DFT results

Within DFT (r2SCAN), interstitial F in Ba2Pd9Sb3 [C2/c] is found to have a binding energy of one added F atom of 3.22 eV, a volume that one added F atom takes up of 10.9 Å³ and a change of the cell's net moment with one F atom added of 0.00 μB.
Interstitial F in orthorhombic BeSiN2 [Pna21] was studied in SCAN, where its binding energy of one added F atom equals -2.28 eV, its volume that one added F atom takes up equals 12.5 Å³ and its change of the cell's net moment with one F atom added equals 1 μB.
Within DFT (r2SCAN), interstitial F in LuBiO2 [R-3m] is found to have a binding energy of one added F atom of 2.79 eV, a volume that one added F atom takes up of 5.9 Å³ and a change of the cell's net moment with one F atom added of 0.00 μB.
The Fᵢ defect in La₈Ge₅Bi [No. 82] was studied in DFT (PBEsol), where its binding energy of one added F atom equals 4.37 eV, its volume that one added F atom takes up equals 11.8 Å³ and its change of the cell's net moment with one F atom added equals 0.00 μB.
The Fᵢ defect in Y₃InN [No. 221] was studied in DFT (r2SCAN), where its binding energy of one added F atom equals 4.04 eV, its volume that one added F atom takes up equals 7.8 Å³ and its change of the cell's net moment with one F atom added equals 0.00 μB.
The Fᵢ defect in InIr₂O₆ [No. 11] was studied in DFT (r2SCAN) (remark: may include the filling of a band), where its binding energy of one added F atom equals -0.56 eV.
The Fᵢ defect in Ba₂Pd₃In₅ [No. 72] was studied in DFT (r2SCAN), where its binding energy of one added F atom equals 3.79 eV, its volume that one added F atom takes up equals 11.1 Å³ and its change of the cell's net moment with one F atom added equals 0.00 μB.
Within r²SCAN+rVV10, the Fᵢ defect in AgCu₂SbTe₄ [No. 121] is found to have a binding energy of one added F atom of 2.50 eV, a volume that one added F atom takes up of 2.8 Å³ and a change of the cell's net moment with one F atom added of 0.00 μB.
Within DFT (r2SCAN), the Fᵢ defect in Ti₈C₃N₂ [No. 12] is found to have a binding energy of one added F atom of 4.20 eV, a volume that one added F atom takes up of 2.7 Å³ and a change of the cell's net moment with one F atom added of 0.00 μB.
The Fᵢ defect in Sc₄Bi₃Te [No. 65] was studied in r²SCAN+rVV10 (remark: sensitive to the k-mesh), where its binding energy of one added F atom equals 3.47 eV.
Within DFT (r2SCAN), the Fᵢ defect in SrGd₂O₄ [No. 62] (remark: with one O atom pushed out of its site, with the framework broken) is found to have a binding energy of one added F atom of 1.74 eV.
The Fᵢ defect in Zr₇N₈ [No. 2] was studied in DFT (r2SCAN), where its binding energy of one added F atom equals 1.80 eV, its volume that one added F atom takes up equals 7.9 Å³ and its change of the cell's net moment with one F atom added equals 0.00 μB.
Within DFT (r2SCAN), the Fᵢ defect in Hf₄SiN₃ [No. 194] (remark: with the framework broken) is found to have a binding energy of one added F atom of 3.05 eV.
Within DFT (r2SCAN), the Fᵢ defect in Pt₅Ge [No. 12] (remark: with the framework broken) is found to have a binding energy of one added F atom of -0.73 eV.
The Fᵢ defect in ScZrN [No. 187] was studied in DFT (r2SCAN), where its binding energy of one added F atom equals 4.66 eV, its volume that one added F atom takes up equals 3.0 Å³ and its change of the cell's net moment with one F atom added equals 0.00 μB.
Interstitial F in ScZr3N4 [Pm-3m] was studied in DFT (r2SCAN), where its binding energy of one added F atom equals 0.43 eV, its volume that one added F atom takes up equals 11.5 Å³ and its change of the cell's net moment with one F atom added equals 0.00 μB.
Within DFT (r2SCAN), interstitial F in ScHf6N8 [Fm-3m] is found to have a binding energy of one added F atom of 0.78 eV, a volume that one added F atom takes up of 8.6 Å³ and a change of the cell's net moment with one F atom added of 0.00 μB.
Within DFT (r2SCAN), the Fᵢ defect in Ta₆Al₇ [No. 166] is found to have a binding energy of one added F atom of 1.46 eV, a volume that one added F atom takes up of 11.8 Å³ and a change of the cell's net moment with one F atom added of 0.00 μB.
The Fᵢ defect in Co₃Ni₂ [No. 166] was studied in DFT (r2SCAN), where its binding energy of one added F atom equals -0.81 eV, its volume that one added F atom takes up equals 14.9 Å³ and its change of the cell's net moment with one F atom added equals 0.86 μB.
The Fᵢ defect in MnFe₂Sn₃ [No. 65] was studied in DFT (r2SCAN) (remark: with a doubt in its output), where its binding energy of one added F atom equals 3.32 eV.
The Fᵢ defect in cubic titanium trialuminide was studied in DFT (r2SCAN), where its binding energy of one added F atom equals 1.71 eV, its volume that one added F atom takes up equals 13.6 Å³ and its change of the cell's net moment with one F atom added equals 0.00 μB.
The Fᵢ defect in Pd₆Ag₃Te [No. 11] was studied in DFT (r2SCAN), where its binding energy of one added F atom equals 1.02 eV, its volume that one added F atom takes up equals 16.8 Å³ and its change of the cell's net moment with one F atom added equals 0.00 μB.
The Fᵢ defect in MnNi₄ [No. 87] was studied in DFT (r2SCAN), where its binding energy of one added F atom equals -0.38 eV, its volume that one added F atom takes up equals 15.5 Å³ and its change of the cell's net moment with one F atom added equals 1.07 μB.
Within DFT (r2SCAN), the Fᵢ defect in Zr₂V₂C₃ [No. 12] is found to have a binding energy of one added F atom of 2.80 eV, a volume that one added F atom takes up of 8.1 Å³ and a change of the cell's net moment with one F atom added of 0.00 μB.